Simulation summary

compound	symmetry	case	method	result
TaZrSi4	F222, No. 22	-	PBEsol	maximum first-shell Zr–neighbour separation r_max 3.282 Å
TiHfZr2O8	P1, No. 1	-0.5% biaxial strain in the (100) plane	LDA	maximum first-shell Zr–neighbour separation r_max 2.226 Å; (100) out-of-plane strain 0.350 %
TiZrPbSrO6	Pmm2, No. 25	-	PBE	maximum first-shell Zr–neighbour separation r_max 2.277 Å
Ti4NbZr3Si8	Pmm2, No. 25	+0.8% biaxial strain in the (001) plane	PBE	maximum first-shell Zr–neighbour separation r_max 3.100 Å; (001) out-of-plane strain -1.026 %
Hf7ZrC8	C2/m	at 10 GPa	PBE	maximum first-shell Zr–neighbour separation r_max 2.310 Å; change in cell volume -3.812 %
ZrV3O8	C2/m	-3% uniaxial strain along [010]	PBEsol	maximum first-shell Zr–neighbour separation r_max 2.071 Å; strain averaged over the two transverse directions 1.058 %
ordered Hf0.5Zr0.5O2	Pmmn, No. 59	+2% biaxial strain in the (001) plane	PBEsol	maximum first-shell Zr–neighbour separation r_max 2.091 Å; (001) out-of-plane strain -0.754 %
Zr2LaRbO6	Amm2, No. 38	+0.8% biaxial strain in the (001) plane	PBE	maximum first-shell Zr–neighbour separation r_max 2.162 Å; (001) out-of-plane strain -0.562 %
ZrHf2S2Se4	Cm, No. 8	at 4 GPa	r2SCAN+D3(BJ)	maximum first-shell Zr–neighbour separation r_max 2.681 Å; change in cell volume -8.662 %
TiZrHfN3	Imm2, No. 44	-1% biaxial strain in the (001) plane	PBE	maximum first-shell Zr–neighbour separation r_max 2.307 Å; (001) out-of-plane strain 0.741 %
ordered Hf0.75Zr0.25N	Cmmm, No. 65	+1% uniaxial strain along [001]	PBE	maximum first-shell Zr–neighbour separation r_max 2.315 Å; strain averaged over the two transverse directions -0.279 %
ZrHfSi2O8	C222, No. 21	-0.5% uniaxial strain along [100]	PBE	maximum first-shell Zr–neighbour separation r_max 2.190 Å; strain averaged over the two transverse directions 0.167 %